Computed values

When a C atom (bonded to 3 H and C; one of 6 alike) of intact adsorbed Mo(NtBu)2(NMe2)2 on clean Mo(110) (surface concentration Γ = 0.65 nm⁻²) is calculated with r2SCAN on r2SCAN+rVV10 geometries (remark: at best metastable, as a reacted form is lower), the Bader charge on C in the ground state is -0.01 e, the Bader charge of C with the core hole (hole charge included) is -1.10 e, the adsorbate Bader electron gain in the core-hole state (overstates charge transfer) is 0.58 and the max–min spread in initial-state C 1s chemical shifts among like atoms is 0.33 eV. When a C atom (in C9H17N2O3Zr; bonded to H, 2 C and Zr; one of 5 alike) of the adsorbed product of the step O-Zr(C5H5)(NMe2)2* + O3 → O-Zr(C5H5)(NMe2)(NMeCH2-OOOH)* (earlier: ZrCp(NMe2)3 binds at O-H and loses NMe2 as HNMe2) on (101) face of alpha-cristobalite SiO₂ carrying 4.9 hydroxyls per square nanometre as single silanols (surface concentration Γ = 0.61 nm⁻²) is calculated with r2SCAN on r2SCAN+rVV10 geometries (remark: the product may have lower forms), the Bader charge on C in the ground state is -0.21 e and the max–min spread in initial-state C 1s chemical shifts among like atoms is 0.23 eV. We ran r2SCAN on r2SCAN+rVV10 geometries on a C atom (bonded to 4 F) of intact adsorbed CF4 on bare, unpassivated (1̄11) surface of the monoclinic polymorph of ZrO₂ (surface concentration Γ = 0.75 nm⁻²) (remark: less sure, as electrons probably drifted into a level that the hole pulls down) and found that its Bader charge of C with the core hole (hole charge included) is 1.54 e and its adsorbate Bader electron gain in the core-hole state (overstates charge transfer) is 0.11. We ran r2SCAN on r2SCAN+rVV10 geometries on a C atom (in CH4AlO; bonded to 3 H and Al) of the adsorbed product of the step O-AlMe2* + H2O → O-AlMe(OH)* + CH4 (earlier: AlMe3 monomer binds at O-H and loses Me as CH4) on hydroxylated (0001) surface of hexagonal La₂O₃ with 10.0 OH groups per nm² (surface concentration Γ = 0.83 nm⁻²) (remark: one of several forms of this termination; the surface is metastable, as it has a lower form; the product may have lower forms; a little less sure, as it converged slowly) and found that its Bader charge of C with the core hole (hole charge included) is -1.35 e and its adsorbate Bader electron gain in the core-hole state (overstates charge transfer) is 0.12. When a surface C atom (bonded to H and 3 C; 0.1 Å above the adsorbate-free surface's top heavy atom) beside reacted acetic acid (split into C2H3O2 (on C) and H (on C)) on bare diamond(100), with symmetric dimers (2×1) (surface concentration Γ = 0.99 nm⁻²) is calculated with r2SCAN on r2SCAN+rVV10 geometries (remark: other products may be lower), the Bader charge on C in the ground state is 0.00 e and the Bader charge of C with the core hole (hole charge included) is -0.99 e. When a C atom (in C2H3O2; bonded to 2 O and C) of reacted acetic acid (split into C2H3O2 (on Y) and H (on O)) on fluorinated (111) face of bixbyite-structured Y₂O₃ carrying 3.1 bridging fluorine atoms per square nanometer (surface concentration Γ = 0.52 nm⁻²) is calculated with r2SCAN on r2SCAN+rVV10 geometries (remark: other products may be lower; less sure, as electrons probably drifted into a level that the hole pulls down), the Bader charge of C with the core hole (hole charge included) is 0.44 e and the adsorbate Bader electron gain in the core-hole state (overstates charge transfer) is 0.29. We ran r²SCAN on a Co interstitial (Coᵢ) in 4H-SiC (P6₃mc) (4H host, defect charge -1) and found that its C Bader charge averaged over 4 atoms located 2.0 Å from the center of the defect is -2.67 e, its Si Bader charge averaged over 6 atoms located 2.2 Å from the center of the defect is 2.66 e, its C Bader charge averaged over 5 atoms located 3.6 Å from the center of the defect is -2.74 e, its Si Bader charge averaged over 4 atoms located 3.8 Å from the center of the defect is 2.77 e and its Bader charge on a single C atom at 4.8 Å from the defect centre is -2.75 e. When a C atom (bonded to H and 2 O, and to N of the surface) of intact adsorbed HCOOH on β-Si₃N₄ (0001) surface without adsorbates (surface concentration Γ = 0.67 nm⁻²) is calculated with r2SCAN on r2SCAN+rVV10 geometries (remark: the surface is metastable, as it has a lower form; at best metastable, as a reacted form is lower), the Bader charge on C in the ground state is 1.56 e, the Bader charge of C with the core hole (hole charge included) is 0.35 e and the adsorbate Bader electron gain in the core-hole state (overstates charge transfer) is 0.66. When a C interstitial (Cᵢ) in WSi₂ (I4/mmm) (additional low-energy C_i geometry, neighbours W ×2 and Si ×4, nearest pristine-lattice W site at 1.61 Å) is calculated with r²SCAN, the Bader charge on C is -2.07 e and the V_Bader(C) is 10.6 Å3. We ran r2SCAN on r2SCAN+rVV10 geometries on a C atom (bonded to 3 H and C; one of 4 alike) of intact adsorbed Hf(NEtMe)4 on clean Ir(111) (surface concentration Γ = 0.63 nm⁻²) (remark: the hole is probably overscreened in this small cell; a charge-transfer final state, so the main line may lie higher) and found that its Bader charge of C with the core hole (hole charge included) is -1.11 e and its adsorbate Bader electron gain in the core-hole state (overstates charge transfer) is 0.52. We ran r2SCAN on r2SCAN+rVV10 geometries on a C atom (in C5H7O2, which has no bond to the surface; bonded to 3 H and C; one of 2 alike) of reacted acetylacetone (enol) (split into C5H7O2 (with no bond to the surface) and H (on O)) on MgO(111) (hydroxylated, bridging OH: 13.1 nm⁻²) (surface concentration Γ = 1.09 nm⁻²) (remark: other products may be lower) and found that its Bader charge on C in the ground state is 0.04 e, its Bader charge of C with the core hole (hole charge included) is -1.09 e and its adsorbate Bader electron gain in the core-hole state (overstates charge transfer) is 0.07. When a C atom (in C7H11NZr; bonded to H, 2 C and Zr; one of 5 alike) of the adsorbed product of the step O-H* + O-Zr(C5H5)(NMe2)2* → (O)2Zr(C5H5)(NMe2)* + HNMe2 (earlier: ZrCp(NMe2)3 binds at O-H and loses NMe2 as HNMe2) on hydroxylated monoclinic HfO₂(1̄11) surface (2.3 terminal OH/nm², 2.3 bridging OH/nm²) (surface concentration Γ = 0.76 nm⁻²) is calculated with r2SCAN on r2SCAN+rVV10 geometries (remark: the product may have lower forms), the Bader charge on C in the ground state is -0.15 e, the Bader charge of C with the core hole (hole charge included) is -1.27 e, the adsorbate Bader electron gain in the core-hole state (overstates charge transfer) is 0.20 and the max–min spread in initial-state C 1s chemical shifts among like atoms is 0.27 eV. We ran r2SCAN on r2SCAN+rVV10 geometries on a C atom (in a molecule with no bond to the surface; bonded to 3 H and N; one of 4 alike) of intact adsorbed SiMe2(NMe2)2 on H_fcc/Ru(0001) at θ_H = 1 (surface concentration Γ = 0.99 nm⁻²) (remark: at best metastable, as a reacted form is lower) and found that its Bader charge on C in the ground state is 0.33 e, its Bader charge of C with the core hole (hole charge included) is -0.76 e and its adsorbate Bader electron gain in the core-hole state (overstates charge transfer) is 0.27. We ran r2SCAN on r2SCAN+rVV10 geometries on a C atom (bonded to 3 H and C; C-C 1.52 Å) of intact adsorbed acetylacetone (enol) on β-Ga₂O₃ (010) surface without adsorbates (surface concentration Γ = 0.73 nm⁻²) (remark: the surface is metastable, as it has a lower form; at best metastable, as a reacted form is lower; a bond of the surface opens) and found that its Bader charge on C in the ground state is 0.00 e, its Bader charge of C with the core hole (hole charge included) is -1.13 e and its adsorbate Bader electron gain in the core-hole state (overstates charge transfer) is 0.20. When a C atom (in C6H14N; bonded to H, N and 2 C; one of 2 alike) of the adsorbed product of the step SiH3(NiPr2) → SiH3* + NiPr2* on bare Cu(111) (coverage 1.14 per nm²) is calculated with r2SCAN on r2SCAN+rVV10 geometries (remark: the product may have lower forms), the Bader charge on C in the ground state is 0.34 e, the Bader charge of C with the core hole (hole charge included) is -0.71 e and the adsorbate Bader electron gain in the core-hole state (overstates charge transfer) is 0.57. When a C atom (bonded to 3 H and O) of intact adsorbed MeOH on chlorinated rutile TiO2(110), with 2.6 terminal Cl and 2.6 bridging Cl per nm² (surface concentration Γ = 0.87 nm⁻²) is calculated with r2SCAN on r2SCAN+rVV10 geometries, the Bader charge on C in the ground state is 0.45 e, the Bader charge of C with the core hole (hole charge included) is -0.60 e and the adsorbate Bader electron gain in the core-hole state (overstates charge transfer) is 0.17.